r²SCAN+rVV10 predicts that bis(ethylcyclopentadienyl)ruthenium adsorbed on amorphous MoO3 with 4.1 OH per nm² (a model of molybdenum's native oxide) (1.46 nm² cell) (remark: not checked against measurements; an electron probably moves on adsorption; its electronic state is in doubt; one patch of a glass that a learned potential made; the adsorbed molecule is an ion) has a molecular E_ads, negative for exothermic adsorption of -1.49 eV.
r²SCAN+rVV10 predicts that Mo(CO)6 adsorbed on a full inhibitor layer of 2,2,6,6-tetramethyl-3,5-heptanedione (enol) (bound by Hthd + NH2* → C11H19O2* + NH3; 1.7 per nm²), less one molecule per cell, on amorphous Si3N4 film surface with NH2 and NH site densities of 4.3 and 4.3 nm⁻², respectively (1.16 nm² periodic slab model) (remark: not checked against measurements; one patch of a glass that a learned potential made; the reference layer relaxed to a lower form; the slab has a lower form) has a molecular E_ads, negative for exothermic adsorption of -0.66 eV.
optB88-vdW//r²SCAN+rVV10 gives Mo(CO)6 adsorbed on Si(100)-(2×1), with one H on each dimer atom (1.18 nm² cell) (remark: not checked against measurements) a molecular E_ads, negative for exothermic adsorption of -0.54 eV.
HSE06-D3(BJ)//r²SCAN+rVV10 gives pentakis(dimethylamido)tantalum adsorbed on a full inhibitor layer of bis(dimethylamino)dimethylsilane (bound by SiMe2(NMe2)2 + H* → SiC4H12N* + C2H7N; 2.1 per nm²), less one molecule per cell, on OH-terminated amorphous SiO2 (4.1 OH nm⁻²) (1.45 nm² periodic slab model) (remark: not checked against measurements; one patch of a glass that a learned potential made; the reference layer relaxed to a lower form; the slab has a lower form) a molecular E_ads, negative for exothermic adsorption of -0.96 eV.
r²SCAN+rVV10 predicts that MoCl5 adsorbed on a full inhibitor layer of 2,2,6,6-tetramethyl-3,5-heptanedione (enol) (bound by Hthd → C11H19O2* + ½ H2; 1.3 per nm²) on bare molybdenum(110) (1.54 nm² periodic slab model) (remark: not checked against measurements) has a molecular E_ads, negative for exothermic adsorption of -6.24 eV.
r²SCAN+rVV10 predicts that tricarbonyl(trimethylenemethane)ruthenium adsorbed on a full inhibitor layer of acetic acid (bound by AcOH + OH* → C2H3O2* + H2O; 3.9 per nm²) on OH-terminated amorphous Ta2O5 (4.7 OH nm⁻²) (1.27 nm² periodic slab model) (remark: not checked against measurements; one patch of a glass that a learned potential made; the slab has a lower form) has a molecular E_ads, negative for exothermic adsorption of -0.88 eV.
r²SCAN+rVV10 predicts that dicarbonyl(cyclopentadienyl)(ethyl)ruthenium adsorbed on m-ZrO2(-111) hydroxylated with 4.5 bridging OH nm⁻² (1.33 nm² periodic slab model) (remark: not checked against measurements) has a molecular E_ads, negative for exothermic adsorption of -0.96 eV.
optB88-vdW//r²SCAN+rVV10 predicts that HfCl4 adsorbed on a full inhibitor layer of butylphosphonic acid (bound by BuPO3H2 → PC4H10O3* + ½ H2; 5.4 per nm²) on bare W(110) (1.48 nm² cell) (remark: not checked against measurements; the reference layer relaxed to a lower form) has a molecular E_ads, negative for exothermic adsorption of -0.58 eV.
r²SCAN+rVV10 gives (ethylcyclopentadienyl)(pyrrolyl)ruthenium adsorbed on a full inhibitor layer of bis(dimethylamino)dimethylsilane (bound by SiMe2(NMe2)2 → SiC6H17N2* + ½ H2; 1.9 per nm²) on bare ruthenium(0001) (1.57 nm² periodic slab model) (remark: not checked against measurements; it binds more strongly between the inhibitors) a molecular E_ads, negative for exothermic adsorption of -0.76 eV.
ωB97M-V//r²SCAN+rVV10 gives H2 adsorbed on a full inhibitor layer of methanethiol (bound by MeSH + OH* → CH3S* + H2O; 4.5 per nm²) on OH-terminated amorphous Al2O3 (7.2 OH nm⁻²) (1.11 nm² periodic slab model) (remark: r2SCAN+rVV10 missed its lab check on layers' densities and losses; one patch of a glass that a learned potential made; the slab has a lower form) a molecular E_ads, negative for exothermic adsorption of -0.11 eV.
RPBE//r²SCAN+rVV10 gives trimethoxy(propyl)silane adsorbed on bare platinum(111) (1.07 nm² periodic slab model) (remark: not checked against measurements; its electronic state is in doubt) a molecular E_ads, negative for exothermic adsorption of 0.89 eV.
rev-vdW-DF2//r²SCAN+rVV10 predicts that MoCl5 adsorbed on a full inhibitor layer of benzotriazole (bound by benzotriazole → C6H4N3* + ½ H2; 5.0 per nm²), less one molecule per cell, on bare TiN(100) slab (1.78 nm² periodic slab model) (remark: not checked against measurements; it binds more strongly between the inhibitors; its electronic state is in doubt; the adsorbed precursor is ionized, so this holds only at about one per cell) has a molecular E_ads, negative for exothermic adsorption of -0.91 eV.
rev-vdW-DF2//r²SCAN+rVV10 predicts that tetrakis(tert-butoxo)hafnium adsorbed on bare copper(111) (1.48 nm² periodic slab model) (remark: this method missed its lab check on desorption) has a molecular E_ads, negative for exothermic adsorption of -0.87 eV.
HSE06-D3(BJ)//r²SCAN+rVV10 predicts that bis(ethylcyclopentadienyl)ruthenium adsorbed on a full inhibitor layer of ethanol (bound by EtOH + OH* → C2H5O* + H2O; 5.9 per nm²) on OH-terminated amorphous HfO2 (6.7 OH nm⁻²) (1.19 nm² periodic slab model) (remark: not checked against measurements; one patch of a glass that a learned potential made) has a molecular E_ads, negative for exothermic adsorption of -0.86 eV.